DFT results

Ag2(NO3)Cl (Pnma, no. 62) by r2SCAN => valence-band separation E_v1 − E_v2 0.00 eV
AgOsCl6 (P42/m, no. 84) by r2SCAN => abs(m_spin) on Os (SOC) 1.49 Bohr magnetons
SrZn3As3 (P63/m, no. 176) by r²SCAN+rVV10 => Drude plasma frequency 2.23 eV, √⟨v_F²⟩ 3.54 ×10⁵ m/s, ρ·λ 36.0 ×10⁻¹⁶ Ω m², min. plasma freq. 2.01 eV, Drude plasma energy (maximum over directions) 2.63 eV, resistivity × MFP along the best axis 25.2 ×10⁻¹⁶ Ω m²
SrAg2InGe (Imm2, no. 44) by r2SCAN => DOS at E_F 0.38 per eV per atom
BiCdSe2I (C2/m) by r²SCAN shifted to the HSE06 gap with spin–orbit coupling => index of refraction at 589 nm for light polarized 34° from the c-axis 3.60, refractive index for 589 nm light polarised at an angle of 35° to the a-axis 4.16, refractive index n along [010] at λ = 589 nm 4.59
ZnVO3 (P-1) by r²SCAN+U => elastic modulus c44 22.3 GPa, elastic modulus c55 28.2 GPa, elastic modulus c66 26.1 GPa, elastic modulus c14 -8.7 GPa, elastic modulus c15 -19.9 GPa, elastic modulus c16 20.3 GPa
Fr3Sb (Fm-3m, no. 225) by r²SCAN+rVV10 => nearest-neighbour Fr–Fr distance 4.03 Å, nearest-neighbour bond length d(Fr–Sb) 4.03 Å
Ti4VBi2 (I4/mcm, no. 140) by r2SCAN => cell volume per atom 20.5 A^3/atom
Ba4Zr3S10 (I4/mmm) by r²SCAN+rVV10 => ratio of bulk modulus to shear modulus 1.93, longitudinal sound velocity 5.26 km s⁻¹, shear wave velocity 2.92 km s⁻¹, Debye sound velocity v_D 3.25 km s⁻¹, Θ_D 326 K, κ_L,min 0.70 W/mK
C15H14InNOS (P-1, no. 2) by r²SCAN+rVV10 => average Bader charge of N -1.34 e, average Bader charge of H 0.03 e, average Bader charge of In 1.51 e, average Bader charge of C 0.03 e, average Bader charge of O -1.28 e, average Bader charge of S 0.25 e
Cs4IrH6 (R-3c, no. 167) by r²SCAN+rVV10 => interband part of Im ε(ω) at a photon energy of 3 eV 0.21, interband part of Im ε(ω) at a photon energy of 5 eV 1.7
Ag8Au2Zn (C2/m, no. 12) by r2SCAN => DOS at E_F 0.25 per eV per atom
Sc5Ga2Sb2 (Cmce, no. 64) by r2SCAN => density of states at the Fermi energy including spin-orbit interaction 0.39 per eV per atom
La2Y2Rh3 (I213, no. 199) by r2SCAN => electric field gradient V_zz at Rh 11.3 ×10²¹ V/m², Rh quadrupolar asymmetry parameter η_Q 0.80
Hf2NiSi2 (P4/mbm, no. 127) by r2SCAN => DOS at E_F 0.36 per eV per atom
Pd4AgSb (C2/m, no. 12) by r2SCAN => density of states at the Fermi energy including spin-orbit interaction 0.41 per eV per atom
C12H12Na2O14Rb2 (P-1, no. 2) by r²SCAN+rVV10 => pressure coefficient of the band gap dE_g/dP -58.1 meV/GPa, computed ∂E_g/∂(ln V) 1.07 eV, computed volume deformation potential of the minimum direct band gap 0.92 eV, modulus of hydrostatic compression 18.4 GPa
La4In5Ge2 (P2/m) by r2SCAN => computed band gap 0.00 eV
PrZr3F15 (R3m) by HSE06 (remark: 4f levels left out) => computed band gap 8.32 eV
La2Rh3CuGa4 (P-4m2, no. 115) by r2SCAN => magnitude of C_Q(Cu) 19.3 MHz, frequency of the uppermost Cu NQR line 9.64 MHz
YPt9Ga2 (P4/mmm, no. 123) by r2SCAN (remark: metallic, and in good metals electrons carry most of the heat) => ratio of bulk modulus to shear modulus 3.12, longitudinal sound velocity 4.21 km s⁻¹, shear wave velocity 1.99 km s⁻¹, Debye sound velocity v_D 2.24 km s⁻¹, Θ_D 267 K, κ_L,min 0.73 W/mK
C12H8CuN10 (P21/c, no. 14) by r²SCAN+rVV10 => Cu atomic magnetic moment μ(Cu) 0.69 Bohr magnetons
AgPdCl2F4 (P-1) by r2SCAN => DOS at E_F 0.26 per eV per atom
PaMn2Si2C (P4/mmm, no. 123) by r2SCAN => E_f -0.47 eV per atom
Nb6Mo5Co (Immm, no. 71) by r2SCAN => elastic modulus c11 321 GPa, elastic modulus c12 135 GPa, elastic modulus c13 189 GPa, elastic modulus c22 378 GPa, elastic modulus c23 131 GPa, elastic modulus c33 325 GPa
Pd8GaAl2 (C2/m, no. 12) by r2SCAN => average Bader volume of Pd 17.1 Å³, average Bader volume of Ga 12.2 Å³, average Bader volume of Al 5.9 Å³
SrIn6Ga2 (P4/mmm) by r2SCAN => CIELAB lightness 91, a* 0.00, b* value 2, C*_ab 2
ferrous sulphate (Pnma, no. 62) by r²SCAN+U => shear modulus G 40.0 GPa, E 102 GPa, Poisson's ratio 0.28, density ρ 3.53 g/cm³, modulus of hydrostatic compression 73.1 GPa, elastic anisotropy index Aᵁ 0.28 [measured: FeSO4 (phase not stated): density 3.65 g/cm³]
Sc4PdCu2Al (R-3m, no. 166) by r2SCAN => absorption cross section per unit volume of a small sphere in water from 400 to 700 nm 22 μm²/μm³, absorption cross section per unit volume of a small sphere in water from 700 to 1350 nm 8.2 μm²/μm³
Sc2TaRu3 (P4/mmm, no. 123) by r2SCAN => ρλ product along the least favorable axis 21.7 ×10⁻¹⁶ Ω m²
RbHgIrCl6 (P312, no. 149) by HSE06 => computed band gap 3.38 eV
Sr3Cu9Si2 (Immm, no. 71) by r2SCAN => partial DOS of Sr 4d states at E_F per eV and Sr atom 0.45, partial DOS of Cu 3d states at E_F per eV and Cu atom 0.10, partial DOS of Si 3p states at E_F per eV and Si atom 0.49